We ran r2SCAN on Zn$_2$SiF$_8$ (space group C2/m, #12) and found that its K$_0$ is 86 GPa.